K2NiF4-type calcium orthogermanate (110) surface, terminated by half a layer of O, with Ca2GeO2 beneath / r²SCAN / γ_surf: 1.05 J m⁻²
Ga2Ti (001) surface in I41/amd, #141, Ga-terminated, with Ti beneath / r²SCAN / γ_surf: 1.36 J m⁻²
SnPdEr (100) surface in Pnma, #62, Er-terminated, with PdSn beneath / r²SCAN / γ_surf: 1.34 J m⁻²
NiTbGe3 (131) surface in Cmmm, #65, NiGe3-terminated, with 2 Tb beneath / r²SCAN / γ_surf: 1.10 J m⁻²
PdZnSrF6 (0001) surface in P312, #149, terminated by half a layer of ZnPd, with 3 F beneath / r²SCAN / γ_surf: 0.65 J m⁻²
zinc ultraphosphate (010) surface in P-1, #2, O-terminated, with O, 2 O, P, PO, P and O beneath / r²SCAN / γ_surf: 0.73 J m⁻²
VMgN2 (111) surface in P2/c, #13, VMgN2-terminated, with VMgN2 beneath / r²SCAN / γ_surf: 1.08 J m⁻²
IrMnLaSi2 (001) surface in I-4m2, #119, terminated by half a layer of La, with Si beneath / r²SCAN / γ_surf: 1.63 J m⁻²
TiMg4N4 (-221) surface in P-1, #2, terminated by MgN (out of TiMg4N4), with Mg3TiN3 (out of TiMg4N4) and TiMg4N4 beneath / r²SCAN / γ_surf: 2.08 J m⁻²
gadolinium oxyorthosilicate (20-1) surface in C2/c, #15, O-terminated, with O beneath / r²SCAN / γ_surf: 1.02 J m⁻²
Hf7Ca2O16 (0001) surface in R-3, #148, terminated by 3 O, with 3 Hf beneath / r²SCAN / γ_surf: 1.31 J m⁻²
ordered MgTe0.25Se0.5S0.25 (001) surface in P-4m2, #115, terminated by half a layer of Te, with Mg beneath / r2SCAN+rVV10 / γ_surf: 0.93 J m⁻²
Fe2Y2Ba4O11 (110) surface in Pmc21, #26, O-terminated, with 2 O beneath / r2SCAN+U / γ_surf: 1.02 J m⁻²
ordered Mg0.5Zn0.5Te (110) surface in I-42d, #122, Te-terminated, with MgZn beneath / r2SCAN+rVV10 / γ_surf: 0.45 J m⁻²
cubic lanthana (111) surface in Ia-3, #206, terminated by 3 O, with 3 O and 3 O beneath / r²SCAN / γ_surf: 0.75 J m⁻²
WTa10 (40-3) surface in C2/m, #12, WTa10-terminated, with WTa10 beneath / r²SCAN / γ_surf: 2.65 J m⁻²
LiBa2Cu3O6 in Fmmm, (111) surface, ending in half a plane of Cu over O / r²SCAN / γ_surf: 0.78 J m⁻²
Ni2SrP2 (001) surface in I4/mmm, #139, terminated by half a layer of Sr, with P beneath / r²SCAN / γ_surf: 0.92 J m⁻²
Mo3Nb2Ta (100) surface in P4/mmm, #123, terminated by half a layer of Mo, with TaNb2 beneath / r²SCAN / γ_surf: 3.26 J m⁻²
PdNiBa6 (0001) surface in P-31c, #163, terminated by half a layer of Pd, with 3 Ba beneath / r²SCAN / γ_surf: 0.45 J m⁻²
Sr5Si3 (101) surface in I4/mcm, #140, terminated by half a layer of Sr, with Sr and Si beneath / r²SCAN / γ_surf: 0.74 J m⁻²
In2Te5 in C2/m, (20-1) surface, ending in Te over Te and In / r2SCAN+rVV10 / γ_surf: 0.16 J m⁻²
Re6Ba2S11 (10-14) surface in R-3c, #167, S-terminated, with S, Re and S beneath / r²SCAN / γ_surf: 0.47 J m⁻²
CaSr2O3 (10-11) surface in P-3m1, #164, terminated by half a layer of Ca, with O beneath / r²SCAN / γ_surf: 1.03 J m⁻²
pyrite-type zinc peroxide (110) surface, O-terminated, with Zn2O2 beneath / r²SCAN / γ_surf: 1.47 J m⁻²
Co2LaGe2 (001) surface in I4/mmm, #139, terminated by half a layer of La, with Ge beneath / r²SCAN / γ_surf: 1.27 J m⁻²
MgSrAsF (102) surface in P4/nmm, #129, MgF-terminated, with As beneath / r²SCAN / γ_surf: 0.59 J m⁻²
olivine-type sodium tetrachlorozincate (010) surface, terminated by half a layer of Na, with Cl beneath / r²SCAN / γ_surf: 0.26 J m⁻²
CaRh2B2 in Fddd, (001) surface, ending in Rh over CaB2 / r²SCAN / γ_surf: 1.97 J m⁻²
Mn4BaO8 (121) surface in I4/m, #87, terminated by 3 O, with Mn beneath / r²SCAN / γ_surf: 0.66 J m⁻²
V2NbB4 (112) surface in Immm, #71, B-terminated, with VB beneath / r²SCAN / γ_surf: 2.86 J m⁻²
A15 triniobium aluminide (111) surface in Pm-3n, #223, terminated by half a layer of Al, with 3 Nb beneath / r²SCAN / γ_surf: 2.16 J m⁻²